Calculated properties

At the DFT (PBEsol) level, a neutral S vacancy (site 1 of 2) in BaHf₄S₈ [R3̄m] (26-atom supercell) shows a density of states within about 0.4 eV of the Fermi level of 0.445 states/eV per atom.
At the r2SCAN+SOC level, a neutral V vacancy (site 1 of 2) in V2NbTa2C5 [R3m] (40-atom cell) shows a density of states within about 0.4 eV of the Fermi level of 0.359 states/eV per atom.
According to hybrid DFT (HSE06), CaCu2Al [R-3m] has a density of states within about 0.4 eV of the Fermi level of 0.350 states/eV per atom.
At the DFT (PBEsol) level, Cu substituting for Ru (site 3 of 4) in Ru₄Co₇Ni [P3m1] (6.25% Cu substitution) shows a density of states within about 0.4 eV of the Fermi level of 1.172 states/eV per atom, a spin polarisation near the Fermi level of -17.14 %, a net spin moment of the cell of 38.41 μB and a largest spin moment on one atom of 1.724 μB.
According to SOGGA, Zr₄V₄RuNi₃ [Amm2] has a density of states within about 0.4 eV of the Fermi level of 1.140 states/eV per atom.
At the hybrid DFT (HSE06) level, a neutral Cl-on-Os antisite in a sheet of OsO2Cl2 (20-atom cell) (remark: doubtful) shows a density of states within about 0.4 eV of the Fermi level of 0.400 states/eV per atom.
According to hybrid DFT (HSE06), a neutral Pd vacancy in Pd₆AuSn₁₂ [R3̄] (38-atom supercell) has a density of states within about 0.4 eV of the Fermi level of 0.407 states/eV per atom.
According to DFT (r2SCAN), a neutral P vacancy (site 1 of 2) in In₃N₂P [P3m1] (36-atom supercell) has a density of states within about 0.4 eV of the Fermi level of 0.093 states/eV per atom.
According to vdW-DF3-opt1, PbGe₃ [P4̄m2] has a density of states within about 0.4 eV of the Fermi level of 0.142 states/eV per atom.
According to DFT (r2SCAN), MnB [Cmcm] has a density of states within about 0.4 eV of the Fermi level of 0.351 states/eV per atom, a spin polarisation near the Fermi level of 8.05 % and a largest spin moment on one atom of 2.233 μB.
At the rMS-RPBEl level, a neutral Zr vacancy in ZrCu₂Zn [Fm3̄m] (32-atom supercell) shows a density of states within about 0.4 eV of the Fermi level of 0.495 states/eV per atom.
At the DFT (PBEsol) level, a neutral O interstitial in Y3Pt12Sn [P4/mmm] (32-atom cell) shows a density of states within about 0.4 eV of the Fermi level of 0.544 states/eV per atom.